crystal; symmetry; case; method; remark; result; measured
monoclinic Cd5S2Se4Zn; Cm; neutral interstitial S, 36-atom cell, chemical potentials of the pure elements; r²SCAN; -; formation energy 1.07 eV; -
cubic AuPd2Zn (110) surface; Fm-3m; 8.8 Å thin film; WC; doubtful: it includes the strain energy of another functional's geometry; surface energy 1.55 J/m2; -
tetragonal Ag6AlMg; P4/mmm; Al-site Hg, site fraction 1/4; r²SCAN; -; substitution energy 0.24 eV; -
hexagonal Al3IrMg2; P63/mmc; neutral Al-on-Mg antisite defect, calculated in a cell of 36 atoms; LDA; -; density of states within about 0.4 eV of the Fermi level 0.390 states/eV per atom; -
orthorhombic Pd4Sr2Zn5; Fmmm; Zn-site In (site 3 of 3), site fraction 1/15; PET-OMat-S (machine-learned potential); -; substitution energy 0.08 eV; -
trigonal Cd5MgS4Te2; P3m1; neutral S monovacancy (site 2 of 4), 36-atom cell, chemical potentials of the pure elements; optB88-vdW; doubtful: it includes the strain energy of another functional's geometry; formation energy 2.76 eV; -
CoPdP; P4/nmm; Mn substituting for Co, 1 in 8; r²SCAN; -; "lattice constant a 3.599 Å; lattice constant c 5.789 Å; mean distance from the doped site to its 4 nearest neighbours 2.179 Å; change in volume per atom 0.623 %"; -
MgHgS2; Pna21; (100) surface, 7.1 Å film; HSE06; -; "mean distance to the nearest neighbour 2.401 Å; distance between the film's outermost nuclei 5.240 Å; shortest distance between two atoms 2.352 Å"; -
tetragonal Ca4LaSe5; I4/mmm; neutral Se monovacancy (next to 6 Ca), calculated in a cell of 30 atoms; r²SCAN; -; density of states within about 0.4 eV of the Fermi level 0.228 states/eV per atom; -
tetragonal Ba3Mg4Zn4; I-42m; Ba-site La, site fraction 1/9; mBEEF; -; density of states within about 0.4 eV of the Fermi level 0.789 states/eV per atom; -
V2MoS6; C2/m; -; HSE12s; -; density of states within about 0.2 eV of the Fermi level 0.223 states/eV per atom; -
tetragonal Ge2LaNiZn; I-4m2; Zn-site Mg, site fraction 1/5; PBEsol; -; substitution energy 0.17 eV; -
trigonal AuBi3Cu5Sn3; P3m1; neutral Au-on-Cu antisite defect (site 1 of 5), calculated in a cell of 36 atoms; r²SCAN; -; density of states within about 0.4 eV of the Fermi level 0.381 states/eV per atom; -
chalcopyrite AgInS2; I-42d; -; PBEsol; doubtful: the gap is so narrow that the bands may be inverted; hole mass (harmonic mean over directions) 0.150 m_e; -
monoclinic AlIn3N3P (010) surface; Cm; 10.7 Å thin film; LAK; -; ionization potential 4.64 eV; -
hexagonal Ge2La3PdSn3 (10-10) surface; P-62m; 19.8 Å thin film; r2SCAN+SOC; -; calculated band gap 0.00 eV; -
rhombohedral Pt3Ru2 (10-11) surface; R-3m; 4.7 Å thin film; HSEsol; -; density of states within about 0.2 eV of the Fermi level 0.982 states/eV per atom; -
monoclinic Au3In2Pt; C2/m; neutral Au monovacancy (12-fold site), calculated in a cell of 36 atoms; r²SCAN; -; density of states within about 0.4 eV of the Fermi level 0.322 states/eV per atom; -
orthorhombic Au3Cu (001) surface; Pmmn; 9.8 Å thin film; HSE12s; doubtful: it includes the strain energy of another functional's geometry; surface energy 0.89 J/m2; -
tetragonal AuCu2Mg (100) surface; I4/mmm; 5.8 Å thin film; HSE06; doubtful: the k-mesh, or the interpolation on it, may be too coarse; work function 4.15 eV; -
tetragonal AlAsIn4P4 (100) surface; I-4m2; 4.1 Å thin film; HSE06; doubtful: it includes the strain energy of another functional's geometry; surface energy 0.56 J/m2; -
CsMo3S3; P63/m; Sb substituting for Mo, 1 in 12; PBEsol; -; "lattice constant a 9.265 Å; lattice constant c 4.488 Å; mean distance from the doped site to its 10 nearest neighbours 2.822 Å; change in volume per atom 2.725 %"; -
tetragonal Cu2HgSe4Si; I-42m; neutral Hg monovacancy, calculated in a cell of 32 atoms; r2SCAN+rVV10; -; "calculated widest gap near the Fermi level 0.441 eV; calculated gap between filled and empty levels 0.000 eV"; -
PuMn2Si2; I4/mmm; (100) surface, 3.8 Å film; PBEsol; doubtful: the result may have an error that comes from the set-up or the analysis; largest spin moment on one atom 2.065 μB; -
monoclinic AsNb6PS12; Pm; -; PET-MAD-S 1.6 (machine-learned potential); -; highest zone-centre vibration of the computed cell 476.0 cm⁻¹; -
Zr2N2O; I4/mmm; neutral Zr interstitial, 25-atom cell; LDA; doubtful: the moment doesn't fit the electron count, so bands are partly filled on this k-mesh; "net spin moment of the cell 1.375 μB; largest spin moment on one atom 0.815 μB"; -
orthorhombic OPb; -; Pb-site Hf, site fraction 1/16; rVV10; -; "calculated widest gap near the Fermi level 1.416 eV; calculated gap between filled and empty levels 0.193 eV"; undoped OPb (massicot, Pbcm): band gap 2.8 eV
monoclinic InSSbTe2; Pm; freestanding sheet, 1 monolayer; LDA; doubtful; electron affinity 5.13 eV; -
trigonal H2S2Sr; P-3m1; freestanding sheet, 2 monolayers; r2SCAN+D3(BJ); -; electron affinity 1.30 eV; -
orthorhombic CoLa3; Pnma; -; vdW-DF2; doubtful: it includes the strain energy of another functional's geometry; formation energy -0.09 eV/atom; -
tetragonal Co4Cr; I4/m; -; MEAM (force field); -; volume 11.1 Å³/atom; -
MgHf2C; R-3m; B substituting for C, 1 in 13; r²SCAN; doubtful; substitution energy 1.03 eV; -